## AlNbHf$_{2}$ (space group P4/mmm, No. 123)
PBEsol results
resistivity times mean free path, ρλ (mean over directions): 9.560 10⁻¹⁶ Ω m²
resistivity times mean free path, ρλ (in the basal plane): 11.37 10⁻¹⁶ Ω m²
resistivity times mean free path, ρλ (along c): 7.252 10⁻¹⁶ Ω m²
Poisson's ratio (Hill average): 0.332
longitudinal speed of sound in a polycrystal: 4.306 km/s
transverse speed of sound in a polycrystal: 2.162 km/s